Calculated properties

tetragonal Ba4Sc3O10 [I4/mmm] by r2SCAN meta-GGA -> dν/dP of the highest-wavenumber mode 8.0 cm-1/GPa, Gruneisen parameter of the highest phonon mode 1.72, lowest mode Grüneisen parameter γ_i, excluding modes below 50 cm-1 0.11, bulk modulus B 111 GPa
monoclinic CoTi2Se4 [C2/m] by r2SCAN meta-GGA -> dν/dP of the highest-wavenumber mode 4.4 cm-1/GPa, Gruneisen parameter of the highest phonon mode 1.01, lowest mode Grüneisen parameter γ_i, excluding modes below 50 cm-1 0.88, bulk modulus B 71 GPa
tetragonal MgTiIn2 [P4/mmm] by r2SCAN meta-GGA -> dν/dP of the highest-wavenumber mode 5.9 cm-1/GPa, Gruneisen parameter of the highest phonon mode 1.70, lowest mode Grüneisen parameter γ_i, excluding modes below 50 cm-1 1.6, bulk modulus B 73 GPa
sulvanite Cu3NbTe4 by r2SCAN+rVV10 -> dν/dP of the highest-wavenumber mode 2.1 cm-1/GPa, Gruneisen parameter of the highest phonon mode 0.30, lowest mode Grüneisen parameter γ_i, excluding modes below 50 cm-1 -0.2, bulk modulus B 38 GPa